Mg3Br4Cl2 [C2/m]
functional: HSE06 with spin-orbit coupling
difference between the direct and fundamental band gaps (HSE06+SOC): 0.00 eV
SOC-induced band gap narrowing (HSE06): 0.11 eV

CaHfN2 [P4/nmm]
functional: r²SCAN
enthalpy of formation: -1.62 eV/atom

LaBiS3 [Pnma]
functional: DD-r2SCANH with spin-orbit coupling
difference between the lowest direct and fundamental band gaps (E_dir − E_g) in DD-r2SCANH: 0.06 eV

pyrochlore Lu2V2O7 [Fd-3m], double counting: following, kelvin: 600
functional: PBEsol+DMFT at 600 K
DMFT magnetic-ion character of the band-edge states (lesser of the two edge values, 0 if there is no gap or a broad band defines it): 84 %

TlCr4VS8 [Cm]
functional: r²SCAN
calculated min. direct gap: 0.80 eV

PtPoO4 [Pnna]
functional: r2SCAN+rVV10
enthalpy of formation: -0.87 eV/atom

cubic InAs [F-43m]
functional: r2SCAN+rVV10
density: 5.60 g cm⁻³
energy relative to competing phases: -274 meV per atom
E_coh per atom: 3.21 eV/atom
experimental value: density = 5.66 g/cm³ (sphalerite), cohesive energy = 549 kJ/mol (zinc blende)

CrVF6 [R-3]
functional: r2SCAN+rVV10
site magnetic moment (max.): 2.43 μ_B
saturation magnetisation μ_0M_s: 0.63 T